DFT results

Formula  Symmetry  measured  Method  Result
Zn$_{4}$TeO$_{3}$  P-43m  -  PBEsol  highest zone-center phonon frequency of the computed cell 389.4 cm⁻¹; enthalpy of mixing ΔH$_{mix}$ from the F-43m end members ZnTe and ZnO 252.0 meV atom⁻¹
strontium (Sr)  Fm-3m  Poisson's ratio 0.28 (α (A1), 298 K)  PBEsol  highest zone-center phonon frequency of the computed cell 108.3 cm⁻¹; VRH Poisson's ratio 0.276